Computed values

- reaction dmap* → CH3CHCH2N(CH3)CH3* + O* on Ni/Si-terminated NiSi(111), dmap: 1-dimethylamino-2-propoxide: r2SCAN+rVV10//rev-vdW-DF2 (remark: the same calculation in rev-vdW-DF2 missed its lab check; further bonds break past the saddle) activation barrier from the adsorbed reactant 1.11 eV
- the reaction CH3N(CH3)CCH* → N(CH3)2* + CHC* on Al/Ni-terminated NiAl(110): RPBE//rev-vdW-DF2 activation barrier from the adsorbed reactant 0.89 eV, energy of the transition state relative to the gas-phase reactant -0.47 eV
- the reaction BHBr2* → BHBr* + Br* on Mo(110): optB88-vdW//rev-vdW-DF2 (remark: the same calculation in rev-vdW-DF2 missed its lab check; the saddle is mainly another motion than the bond's breaking) activation barrier from the adsorbed reactant 0.02 eV, energy of the transition state relative to the gas-phase reactant -2.67 eV
- reaction vtms* → Si(CH3)2(CHCH2)* + CH3* on Al-terminated θ-CuAl2(001), vtms: vinyltrimethylsilane, SiC5H12: rev-vdW-DF2 (remark: this method missed its lab check) activation barrier from the adsorbed reactant 1.68 eV, energy of the transition state relative to the gas-phase reactant 0.20 eV
- dissociation of adsorbed SiH₃CH₂CHCH₂ into adsorbed CH₂CHCH₂ and SiH₃ on the Si-terminated NiSi₂(111) surface: r2SCAN+rVV10//rev-vdW-DF2 (remark: the same calculation in rev-vdW-DF2 missed its lab check) activation barrier from the adsorbed reactant 1.17 eV, energy of the transition state relative to the gas-phase reactant -0.06 eV
- acetylacetonate release SiIOC(CH₃)(CHC(CH₃)(O))* → acac* + SiI* on mixed Co/Si-terminated CoSi(100), acac: acetylacetonate: r2SCAN+rVV10//rev-vdW-DF2 (remark: the same calculation in rev-vdW-DF2 missed its lab check; close to its periodic image, so may depend on the cell's size; the saddle has no imaginary mode on a rigid slab; the barrier may be too low, as DFT didn't follow the whole path; the slab's lower magnetic state isn't used) activation barrier from the adsorbed reactant 1.04 eV
- *SiCl₂F → *SiClF + *Cl on CoSi₂(111) (Si-terminated): optB88-vdW//rev-vdW-DF2 (remark: the same calculation in rev-vdW-DF2 missed its lab check) activation barrier from the adsorbed reactant 0.38 eV
- the reaction AlH3* → AlH2* + H* on Al-terminated Al3Ti(110): RPBE//rev-vdW-DF2 activation barrier from the adsorbed reactant 0.37 eV, energy of the transition state relative to the gas-phase reactant -1.20 eV
- F-transfer step from adsorbed BHF to the Rh(211) surface, BHF* → BH* + F*: r2SCAN+rVV10//rev-vdW-DF2 (remark: the same calculation in rev-vdW-DF2 missed its lab check; a lower path, on which other bonds change too, may exist; the slab's lower magnetic state isn't used) activation barrier from the adsorbed reactant 0.81 eV
- MoO(NH)(OH)(ad) → Mo(NH)(OH)(ad) + O(ad) on β-Mo₂N(001) (Mo/N-terminated): rev-vdW-DF2 (remark: this method missed its lab check) activation barrier from the adsorbed reactant 0.90 eV
- surface reaction Hf(NH₂)(HI)I₂_ads → Hf(NH₂)I₂_ads + HI_ads at the Hf/N-terminated (100) surface of HfN: optB88-vdW//rev-vdW-DF2 (remark: the same calculation in rev-vdW-DF2 missed its lab check; the program warned about an electronic state; freeing the products takes more than this barrier; a reactant or product has no intact minimum) activation barrier from the adsorbed reactant 0.16 eV
- reaction Ru(dmpd)* → Ru* + dmpd* on Ru(0001), dmpd: 2,4-dimethylpentadienyl: RPBE//rev-vdW-DF2 (remark: the barrier may be too low, as DFT didn't follow the whole path) activation barrier from the adsorbed reactant 1.16 eV
- SiHCH₃* → CH₃* + SiH* reaction on nickel-terminated δ-Ni₂Si(100) (axes b < a < c): RPBE//rev-vdW-DF2 activation barrier from the adsorbed reactant 1.06 eV
- SiF₃I* decomposition to SiF₃* + I* on the Si termination of C49-TiSi₂(021) in the a < c < b cell setting: r2SCAN+rVV10//rev-vdW-DF2 (remark: the same calculation in rev-vdW-DF2 missed its lab check) activation barrier from the adsorbed reactant 0.31 eV, energy of the transition state relative to the gas-phase reactant -0.02 eV
- the reaction MoF5* → MoF4* + F* on Si-terminated Mo3Si(110): optB88-vdW//rev-vdW-DF2 (remark: the same calculation in rev-vdW-DF2 missed its lab check; further bonds break past the saddle) activation barrier from the adsorbed reactant 0.21 eV, energy of the transition state relative to the gas-phase reactant -2.70 eV
- NH₂* → NH* + H* on Al/Rh-terminated RhAl(110): RPBE//rev-vdW-DF2 activation barrier from the adsorbed reactant 1.06 eV